Computed values

orthorhombic Br4Cd2Cl4K3Rb (space group Amm2); PET-OMAD-S+D3(BJ) (machine-learned potential) (remark: doubtful: the cell and its end members may not have kept one structure); ΔE_mix vs. I4/mmm Rb2CdCl2Br2 and I4/mmm K2CdCl2Br2 0.595 meV/atom
orthorhombic Br4Cd2Cl4KRb3 (space group Amm2); DFT-r2SCAN; ΔE_mix vs. I4/mmm Rb2CdCl2Br2 and I4/mmm K2CdCl2Br2 0.771 meV/atom